Calculated properties

## Ga3AlP4 (P-43m), Sc on Al's site, an ordered alloy
r²SCAN with HSE06 band edges results
only thermodynamically stable charge state: 0.00 e